clean Ta(110), C atom (in C2H5Zn; bonded to 3 H and C) of reacted ZnEt2 (split into C2H5Zn (on Ta) and C2H5 (on Ta)), adsorbed at a surface density of 0.81 × 10¹⁴ per cm² by r2SCAN ΔSCF on r2SCAN+rVV10 geometries (remark: not checked against measurements; other products may be lower) → initial-state part of the C 1s shift (relative to C bonded to 3 H and C in gaseous ZnEt2, after adding the adsorbate-free surface's work function) 0.55 eV
reaction Ru(acac)2(CO)2* + O* → Ru(acac)2(CO)* + CO2* on Ru(10-15), acac: acetylacetonate by harmonic transition-state theory on rev-vdW-DF2 (remark: this method missed its lab check on barriers; a lower path, on which other bonds change too, may exist; the barrier may be far too high, as the path may not begin at the reactant's lowest pose; only an estimate, as no saddle converged) → log10 of the forward rate constant in s⁻¹ at 200 °C, per site at unit coverages -4.4, log10 of the forward rate constant in s⁻¹ at 300 °C, per site at unit coverages -1.4, log10 of the forward rate constant in s⁻¹ at 400 °C, per site at unit coverages 0.7
a Ge dangling bond (backed by three Ge) near the interface of Al2O3 on Ge(001), 0.7 Å into the Ge from interface 1, the upper (001) face of Ge against Al2O3, total charge 0, reaction: Ge-H + H2O → Ge-OH + H2 by r2SCAN+rVV10 (remark: one path at one site in one model; an end point may not be fully relaxed; not checked against measurements) → final-state energy relative to the isolated neutral passivated site and gas-phase H$_2$O 0.17 eV
amorphous oxide with a metal composition of In:Ga:Zn = 3:2:1, Zn atom (bonded to 4 O at 1.89 to 2.05 Å), quenched structure 8, no defects by r2SCAN with semicore states (remark: such values missed their lab check; a learned potential made the glass) → ⁶⁷Zn quadrupolar coupling constant C_Q -23.6 MHz
beta-Ga2O3 in C2/m, vacancy of Ga next to interstitial H, on the Ga site with 4 O neighbours at a mean 1.84 Å, net spin 1 μB at charge -1 and 0 μB at charge -2, in a metastable form at charge -1 by HSE06 (remark: such values missed their lab check) → relaxation energy in charge state -1, from the equilibrium geometry of charge state -2 1.09 eV, dimensionless Huang–Rhys coupling constant S for the defect relaxing in charge state -1 from its charge -2 geometry 26, effective phonon energy ħΩ in charge state -1, along the -1/-2 configuration coordinate 35 meV, relaxation energy in charge state -2, from the equilibrium geometry of charge state -1 1.35 eV, dimensionless Huang–Rhys coupling constant S for the defect relaxing in charge state -2 from its charge -1 geometry 30, effective phonon energy ħΩ in charge state -2, along the -1/-2 configuration coordinate 40 meV
amorphous Ga-Zn oxide (Ga:Zn = 5:1), O atom (of those within 4 Å) whose 1s level changes most at an O vacancy (charge +2) by LAK with a full core hole on r2SCAN geometries (remark: such values missed their lab check; a learned potential made the glass; some sites include a lasting rearrangement of the glass) → SD (1σ) of the shift in O K-edge XANES centroid energy over 35 sites 0.32 eV, O K-edge absorption centroid shift relative to the same atom without the defect, averaged over the 6 sites coordinated by 2 Ga and 1 Zn -0.02 eV, O K-edge XANES centre-of-gravity shift relative to the defect-free host at the same atom, averaged over the 20 sites coordinated by 3 Ga -0.18 eV, O K-edge absorption centroid shift relative to the same atom without the defect, averaged over the 5 sites coordinated by 3 Ga and 1 Zn -0.07 eV
W in Im-3m, ordered alloy with Si on 1 of 16 W sites, neutral W15Si cell of symmetry Pm-3m, in tension along [100], other stresses relaxed by r2SCAN → length of the most stretched W–W bond at 0% tensile strain 3.152 angstrom, length of the most stretched W–W bond at 1% tensile strain 3.183 angstrom, length of the most stretched W–W bond at 2.5% tensile strain 3.229 angstrom, length of the most stretched W–W bond at 5% tensile strain 3.304 angstrom, length of the most stretched W–W bond at 7.5% tensile strain 3.379 angstrom, length of the most stretched W–W bond at 10% tensile strain 3.456 angstrom
monoclinic (P21/c) HfO2 with Al on 3.12% of the cation sites and P on 3.12% of the cation sites, stress-free, one quasi-random Hf30AlPO64 cell by HSE06 on r2SCAN+rVV10 geometries (remark: not checked against measurements; a more distorted form of the stress-free polar phase is lower) → ΔE$_{HOMO}$ relative to the polar Pca2_1 phase, aligned at the anions 0.01 eV, conduction band minimum relative to that of the polar Pca21 phase (aligned at the anions) -0.19 eV
β-Si$_3$N$_4$(0001) with 6.0 × 10¹⁴ OH/cm² and 6.0 × 10¹⁴ NH/cm², etch step (*N)Si(OH)3 + H2O(g) → *NH + Si(OH)4(g) (H2O breaking the last Si-N back bond, with a neighbouring group of the surface as the proton's relay; once the site has reacted with 2 H2O), simulation cell of 1.50 nm² by r2SCAN+rVV10 (remark: the reference surface relaxed to a lower form; the surface is metastable, as it has a lower form) → shift in the out-of-plane dipole per cell relative to the pre-step surface (positive toward vacuum, after reaction and loss of any volatile product) 0.47 e Å
antipolar orthorhombic (Pbca) HfO2 with Y on 6.25% of the cation sites, Gd on 6.25% of the cation sites and compensating vacancies on 3.12% of the O sites, stress-free, one quasi-random Hf28Y2Gd2O62 cell by LDA (remark: not checked against measurements) → energy above the polar orthorhombic phase (Pca2_1) -3.9 meV per formula unit
antimonselite (antimony selenide), silver at an interstitial site by DD-RSH-CAM (remark: a lower state may be missing; a charge may not be stable; this method missed its lab check) → highest stable charge state 3 e
an O vacancy with added N near the interface of amorphous SiO2 on amorphous InGaZnO4, 6.3 Å into the amorphous InGaZnO4 from interface 2 by r2SCAN (remark: one site in one model; a metastable level in HSE06; the glass itself may hold the carrier; includes a wider rearrangement of the stack; the same calculation in HSE06 missed its lab check) → ε(+2/+1) − E$_{VBM}$, a-InGaZnO$_4$ 1.43 eV
silicon carbide in F$\bar{4}$3m, compressive loading in the [110] direction, uniaxial stress state by r2SCAN → [001] lateral strain at a longitudinal compressive strain of 12% 3.8 %
interstitial H near the pseudomorphic In$_{0.5}$Ga$_{0.5}$As/InP(001) interface, 3.4 Å into the InP from interface 1, bonded to 1 P at charge +1, bonded to 1 In at charge -1, Fermi level at the VBM of In0.5Ga0.5As, against H2 molecules by r2SCAN (remark: one site in one model; its depth differs with its charge; not checked against measurements) → defect formation energy E$_f$ for q = +1 0.79 eV, defect formation energy E$_f$ for q = -1 1.97 eV
conversion of CH$_3$C(O)OOH and GeH$_2$F(SiH$_3$) to CH$_3$COOH and GeH$_2$F(OSiH$_3$) in an aqueous medium, undissociated species, c = 1 mol/L, pure H2O as implicit solvent only by PBE0-D3(BJ)/SMD//B3LYP-D4 (remark: checked against only a few measurements) → free energy of reaction ΔG$_r$ (T = 25 °C) -427.1 kJ/mol
In$_2$O$_3$:Zr (Ia-3, [Zr] = 4.8×10²⁰ cm⁻³, 1.56% of In sites), periodically repeated neutral dopants, site with 6 O neighbors and point symmetry 2, r2SCAN lattice constants of the pristine host, no SOC by r2SCAN (remark: not checked against measurements; another form is close in energy, and other methods may prefer it) → impurity potential seen by electrons 0.99 eV from E$_C$ at a crystal momentum transfer of 0.54 Å⁻¹ (rms matrix element × V$_{cell}$) 56 eV Å³